Calculated properties

formula & symmetry & case & theory & HSE06 ΔE_ads(H) [eV] & HSE06 ΔE_ads(S) [eV] & difference in adsorption energies (H minus S) at the HSE06 level [eV] \\
\hline
Rh2NbGa & I4/mmm & (112) surface & the study of adsorption in HSE06 (starting from r2SCAN's structures) & -0.66 & -1.892 & 1.23 \\